Calculated properties

Within revTPSS, PdTe4Zr (P2/m) is found to have a density of states N(E) averaged over approximately EF ± 0.2 eV of 0.527 states/eV per atom.
IrMo4Pt3 (Pmm2) (ε_biax = -2.25% in the (001) plane, all other strains zero) was studied in PW91, where its density of states N(E) averaged over approximately EF ± 0.2 eV equals 0.534 states/eV per atom.
CSi9 (R3m) was studied in WC, where its density of states N(E) averaged over approximately EF ± 0.2 eV equals 0.073 states/eV per atom.
Within GGA-PBE, Li2Sn2C3 (R3m) (-0.8% biaxial strain in the (0001) plane) is found to have a density of states N(E) averaged over approximately EF ± 0.2 eV of 0.332 states/eV per atom, an E_strain of 0.982 meV/atom and a ⟨σ∥⟩ (tension positive) of -1.580 GPa.
CrB-type VB (Cmcm) (-0.75% biaxial strain in the (001) plane) was studied in GGA-PBE, where its density of states N(E) averaged over approximately EF ± 0.2 eV equals 0.299 states/eV per atom, its Fermi-surface average of vF equals 3.914 10⁵ m/s, its E_strain equals 2.120 meV/atom and its ⟨σ∥⟩ (tension positive) equals -5.045 GPa.
Within rev-vdW-DF2, ReSe4W (P-6m2) is found to have a density of states N(E) averaged over approximately EF ± 0.2 eV of 0.563 states/eV per atom.
Within PBE+D3(BJ), Br2LaZr (R3m) ((0001) in-plane biaxial strain of +0.5%) (remark: doubtful: the average over energy may be far from the value at the Fermi level itself, and can even change the other way) is found to have a density of states N(E) averaged over approximately EF ± 0.2 eV of 1.134 states/eV per atom.
Within DFT-LDA, ReS3TeW (P3m1) is found to have a density of states N(E) averaged over approximately EF ± 0.2 eV of 0.469 states/eV per atom and a maximum local spin moment of 0.001 μ_B.
Within GGA-PBEsol, Si4TaTi2Zr (Pmmm) (at 6 GPa) is found to have a density of states N(E) averaged over approximately EF ± 0.2 eV of 0.506 states/eV per atom.
Within GGA-PBE, ordered Hf0.5Zr0.5N (P4/nmm) is found to have a density of states N(E) averaged over approximately EF ± 0.2 eV of 0.313 states/eV per atom, a Voigt–Reuss–Hill shear modulus of 153.1 GPa, a Hill Young's modulus EH of 383.1 GPa, an elastic modulus C11 of 452.4 GPa, an elastic modulus C12 of 205.7 GPa and an elastic modulus C13 of 112.0 GPa.
Ge2Ni3PdSi2 (Pm) was studied in GGA-PBE, where its density of states N(E) averaged over approximately EF ± 0.2 eV equals 0.295 states/eV per atom.
C4MoSi2W (P3m1) (ε_biax = +1% in the (0001) plane, all other strains zero) was studied in GGA-PBEsol, where its density of states N(E) averaged over approximately EF ± 0.2 eV equals 0.388 states/eV per atom, its E_strain equals 2.975 meV/atom and its ⟨σ∥⟩ (tension positive) equals 4.962 GPa.